First-principles data

We ran transition-state theory on r2SCAN+rVV10 on the etch step (*O)2SiF2 + Cl2(g) → (*O)SiClF2 + *OCl (Cl2 breaking the Si-O back bond; once the site has reacted with 1 HF) on α-quartz SiO2(10-10) with 7.6 vicinal silanols per nm² (1.31 nm² cell) (remark: this method missed its lab check on barriers; a lower path may exist) and found that its log10 of the rate of passage through the TS in s⁻¹ per free site from the gas-phase reactant at 1 Torr and 25 °C is -44.1, its log10 of the rate of passage through the TS in s⁻¹ per free site from the gas-phase reactant at 1 Torr and 250 °C is -24.3, its log10 of the rate of passage through the TS in s⁻¹ per free site from the gas-phase reactant at 1 Torr and 600 °C is -13.6, its log10 of the forward rate constant (s⁻¹) at 25 °C, starting from the adsorbed reactant is -39.9, its log10 of the forward rate constant (s⁻¹) at 250 °C, starting from the adsorbed reactant is -17.7 and its log10 of the forward rate constant (s⁻¹) at 600 °C, starting from the adsorbed reactant is -5.9.